Simulation summary

When gaseous BH2I (name: iodoborane) is calculated with binary-encounter-Bethe (BEB) theory on Hartree-Fock orbitals with an ωB97M-V threshold (remark: not checked against measurements), the total cross section for ionization by electron impact at 70 eV is 7.79 Å², the total cross section for ionization by electron impact at 100 eV is 7.17 Å², the total cross section for ionization by electron impact at 200 eV is 5.25 Å², the total cross section for ionization by electron impact at 500 eV is 2.90 Å² and the total cross section for ionization by electron impact at 1000 eV is 1.71 Å².
When gaseous RhMe(CO)2 (name: dicarbonyl(methyl)rhodium) is calculated with binary-encounter-Bethe (BEB) theory on Hartree-Fock orbitals with an ωB97M-V threshold (remark: not checked against measurements; Hartree-Fock's electronic state may differ from DFT's), the total cross section for ionization by electron impact at 70 eV is 13.5 Å², the total cross section for ionization by electron impact at 100 eV is 13.6 Å², the total cross section for ionization by electron impact at 200 eV is 11.4 Å², the total cross section for ionization by electron impact at 500 eV is 7.00 Å² and the total cross section for ionization by electron impact at 1000 eV is 4.32 Å².
When gaseous Si(iPr)4 (name: tetraisopropylsilane) is calculated with binary-encounter-Bethe (BEB) theory on Hartree-Fock orbitals with an ωB97M-V threshold (remark: not checked against measurements), the total cross section for ionization by electron impact at 70 eV is 36.1 Å², the total cross section for ionization by electron impact at 100 eV is 35.0 Å², the total cross section for ionization by electron impact at 200 eV is 27.4 Å², the total cross section for ionization by electron impact at 500 eV is 15.9 Å² and the total cross section for ionization by electron impact at 1000 eV is 9.60 Å².
We ran binary-encounter-Bethe (BEB) theory on Hartree-Fock orbitals with an ωB97M-V threshold on gaseous Te(CF3) (name: (trifluoromethyl)tellurium) (remark: not checked against measurements) and found that its total cross section for ionization by electron impact at 70 eV is 8.30 Å², its total cross section for ionization by electron impact at 100 eV is 8.34 Å², its total cross section for ionization by electron impact at 200 eV is 7.04 Å², its total cross section for ionization by electron impact at 500 eV is 4.40 Å² and its total cross section for ionization by electron impact at 1000 eV is 2.75 Å².
When gaseous ZnEt(NHMe) (name: ethyl(methylamido)zinc) is calculated with binary-encounter-Bethe (BEB) theory on Hartree-Fock orbitals with an ωB97M-V threshold (remark: not checked against measurements), the total cross section for ionization by electron impact at 70 eV is 13.9 Å², the total cross section for ionization by electron impact at 100 eV is 13.7 Å², the total cross section for ionization by electron impact at 200 eV is 11.2 Å², the total cross section for ionization by electron impact at 500 eV is 6.88 Å² and the total cross section for ionization by electron impact at 1000 eV is 4.29 Å².
We ran binary-encounter-Bethe (BEB) theory on Hartree-Fock orbitals with an ωB97M-V threshold on gaseous TeS (name: tellurium monosulfide) (remark: not checked against measurements) and found that its total cross section for ionization by electron impact at 70 eV is 8.93 Å², its total cross section for ionization by electron impact at 100 eV is 8.11 Å², its total cross section for ionization by electron impact at 200 eV is 5.83 Å², its total cross section for ionization by electron impact at 500 eV is 3.17 Å² and its total cross section for ionization by electron impact at 1000 eV is 1.86 Å².
We ran binary-encounter-Bethe (BEB) theory on Hartree-Fock orbitals with an ωB97M-V threshold on gaseous InH3(py) (name: trihydrido(pyridine)indium) (remark: not checked against measurements) and found that its total cross section for ionization by electron impact at 70 eV is 16.7 Å², its total cross section for ionization by electron impact at 100 eV is 16.4 Å², its total cross section for ionization by electron impact at 200 eV is 13.2 Å², its total cross section for ionization by electron impact at 500 eV is 7.92 Å² and its total cross section for ionization by electron impact at 1000 eV is 4.86 Å².
When gaseous GaBr3(NCMe) (name: (acetonitrile)tribromogallium) is calculated with binary-encounter-Bethe (BEB) theory on Hartree-Fock orbitals with an ωB97M-V threshold (remark: not checked against measurements), the total cross section for ionization by electron impact at 70 eV is 20.3 Å², the total cross section for ionization by electron impact at 100 eV is 19.4 Å², the total cross section for ionization by electron impact at 200 eV is 15.0 Å², the total cross section for ionization by electron impact at 500 eV is 8.78 Å² and the total cross section for ionization by electron impact at 1000 eV is 5.36 Å².